DFT results

Formula	Case	Method	Remark	Result
hydroxylated monoclinic HfO$_{2}$ ($\bar{1}$11) facet with 2.3 terminal OH and 2.3 μ-OH groups per nm²	surface O atom (bonded to H and Hf, and to Zn of the adsorbate; 0.1 Å above the adsorbate-free surface's top heavy atom) beside the adsorbed product of the step O-H* + ZnEt2 → O-ZnEt* + C2H6, coverage 0.76 per nm²	r2SCAN+rVV10	the product may have lower forms	bond length d(O-H) 0.96 Å; bond length d(O-Hf) 2.09 Å; O(surface)-Zn(adsorbate) bond distance 2.09 Å
clean Cu(111) surface	O atom (bonded to H and C, and to Cu of the surface) of intact adsorbed iPrOH, coverage 1.14 per nm²	r2SCAN+rVV10	-	bond length d(O-H) 0.97 Å; bond length d(O-C) 1.46 Å; O–Cu bond length to the surface 2.18 Å; z coordinate relative to the highest non-hydrogen atom of the slab without adsorbate 2.3 Å
a-Al$_{2}$O$_{3}$ functionalized with OH at 7.2 groups/nm²	surface O atom (bonded to H, and to Si of the adsorbate; donating an H bond to O; 1.2 Å below the adsorbate-free surface's top heavy atom) beside reacted SiH2 (turned into H3OSi (with OH from the slab, on Al)), coverage 0.90 per nm²	r2SCAN+rVV10	one small patch, and a learned potential made the glass; the surface is metastable, as it has a lower form; other products may be lower	bond length d(O-H) 0.97 Å; O(surface)-Si(adsorbate) bond distance 1.70 Å; donated H-bond length (H···O) 2.14 Å
a-InGaZnO$_{4}$ functionalized with OH at 6.9 groups/nm²	surface O atom (bonded to H and In, and to Al of the adsorbate; 0.2 Å above the adsorbate-free surface's top heavy atom) beside intact adsorbed AlMe2Cl, coverage 0.86 per nm²	r2SCAN+rVV10	one small patch, and a learned potential made the glass; the surface is metastable, as it has a lower form; a bond of the surface opens	bond length d(O-H) 0.97 Å; bond length d(O-In) 2.16 Å; O(surface)-Al(adsorbate) bond distance 1.82 Å
α-cristobalite SiO$_{2}$(101) surface with 4.9 single silanol groups per nm²	surface O atom (bonded to H and Si, and to Zr of the adsorbate; level with the adsorbate-free surface's top heavy atom) beside the adsorbed product of the step O-Zr(NEtMe)3* + H2O → O-Zr(NEtMe)2(OH)* + HNEtMe (earlier: Zr(NEtMe)4 binds at O-H and loses NEtMe as HNEtMe), coverage 0.61 per nm²	r2SCAN+rVV10	the product may have lower forms	bond length d(O-H) 0.97 Å; bond length d(O-Si) 1.65 Å; O(surface)-Zr(adsorbate) bond distance 2.58 Å
Si(100)-(2×1), with one NH2 and one H on each dimer, and every NH2 on the same side of the row	O atom (in C5H8O2; bonded to H and C; accepting an H bond from N, donating an H bond to O) of reacted acetylacetone (enol) (inserted into a surface Si-Si bond), coverage 0.85 per nm²	r2SCAN+rVV10	other products may be lower	bond length d(O-H) 0.98 Å; bond length d(O-C) 1.36 Å; accepted H-bond length (H···acceptor, N donor) 2.08 Å; donated H-bond length (H···O) 1.78 Å; z coordinate relative to the highest non-hydrogen atom of the slab without adsorbate 1.7 Å
bare (100) face of TiN	O atom (bonded to H and O, and to Ti of the surface) of intact adsorbed H2O2, coverage 0.86 per nm²	r2SCAN+rVV10	at best metastable, as a reacted form is lower	bond length d(O-H) 0.97 Å; d_O-O 1.46 Å; O–Ti bond length to the surface 2.26 Å; z coordinate relative to the highest non-hydrogen atom of the slab without adsorbate 2.2 Å
bare (10$\bar{1}$0) face of GaN	O atom (bonded to H and C; donating an H bond to N) of intact adsorbed acetic acid, coverage 1.01 per nm²	r2SCAN+rVV10	at best metastable, as a reacted form is lower	bond length d(O-H) 0.98 Å; bond length d(O-C) 1.40 Å; donated H-bond length (H···N) 1.91 Å; z coordinate relative to the highest non-hydrogen atom of the slab without adsorbate 1.9 Å
clean Mo(110) surface	O atom (bonded to H and S) of intact adsorbed MeSO3H, coverage 0.89 per nm²	r2SCAN+rVV10	at best metastable, as a reacted form is lower	bond length d(O-H) 1.04 Å; bond length d(O-S) 1.55 Å; z coordinate relative to the highest non-hydrogen atom of the slab without adsorbate 3.1 Å
clean Ru(0001) surface	O atom (bonded to H and C) of intact adsorbed EtCOOH, coverage 0.99 per nm²	r2SCAN+rVV10	-	bond length d(O-H) 1.00 Å; bond length d(O-C) 1.31 Å; z coordinate relative to the highest non-hydrogen atom of the slab without adsorbate 3.1 Å